First-principles data

Q: What does r2SCAN+rVV10 give for tetragonal (P42/nmc) HfO2 with Eu on 12.5% of the cation sites and compensating vacancies on 3.12% of the O sites (stress-free, one quasi-random Hf28Eu4O62 cell) (remark: not checked against measurements; the tetragonal cell is distorted, and is tetragonal only on average)?
A: The mean optical permittivity is 4.66.

Q: What does PBEsol + Boltzmann transport with a constant mean free path give for W₃NiB₃ (tungsten nickel boride) (Cmcm) (r2SCAN-relaxed structure, a < b < c) (remark: the same calculation in r2SCAN missed its lab check)?
A: The ordinary weak-field Hall coefficient at 295 K (negative if electron-like) (field along a) is -3.31 ×10⁻¹⁰ m³/C, the ordinary weak-field Hall coefficient at 295 K (negative if electron-like) (field along b) is -0.759 ×10⁻¹⁰ m³/C, the ordinary weak-field Hall coefficient at 295 K (negative if electron-like) (field along c) is -2.05 ×10⁻¹⁰ m³/C and the ordinary weak-field Hall coefficient at 295 K (negative if electron-like) (averaged over directions) is -2.04 ×10⁻¹⁰ m³/C.

Task: estimate the LAK on r2SCAN geometries result for a Ga atom (with a share of the trapped electrons; neighbours O at 1.86, 1.90 and 1.92 Å; nearest metal In at 2.59 Å; 2.45 Å from the defect) at interstitial H (charge -1; as a hydroxyl; nearest metals Zn at 2.3 Å, Ga at 2.5 Å, Ga at 2.5 Å, Zn at 2.6 Å and Zn at 2.8 Å) in amorphous phase of In-Ga-Zn-O with 2:1:2 cation stoichiometry (remark: such values missed their lab check; a learned potential made the glass; metals trap two of the electrons, and in HSE06 such forms are almost never as stable as charge +1).
Answer: quadrupole coupling C_Q of ⁷¹Ga -12.4 MHz and field-gradient asymmetry η 0.48

Q: What does r2SCAN give for mode I cleavage on (001) in titanium trialuminide (I4/mmm) (D022 structure, cut between atomic planes 2.14 Å apart, with Al outermost on one side and Ti and Al on the other)?
A: The density of broken bonds is 54.8 per nm² and the longitudinal elastic stiffness along the plane's normal is 238 GPa.